In₂Al₃P₃As₂ in No. 8, (010) surface plane, film thickness 4.0 Å / HSE06 / mean distance to the closest neighbouring atom: 2.361 Å / slab thickness between the outermost nuclei: 3.102 Å / minimum atomic pair distance r_min: 2.283 Å
WMo in No. 38, neutral Mo vacancy (site 1 of 3), 36-atom simulation cell, Mo-rich chemical potentials / HSE06 (remark: doubtful: it includes the strain energy of another functional's geometry) / ΔE_f: 4.1 eV